Simulation summary

According to r2SCAN+rVV10, Dy4N2Te3 in P21/c has a n(Dy 5d) per atom summed over filled states of 1.7, a Dy 5d-band center vs. VBM (occupied states) of -2.46 eV, a n(N 2p) per atom summed over filled states of 4.1, a N 2p-band center vs. VBM (occupied states) of -2.24 eV, a n(Te 5s) per atom summed over filled states of 1.7 and a Te 5s-band center vs. VBM (occupied states) of -10.45 eV.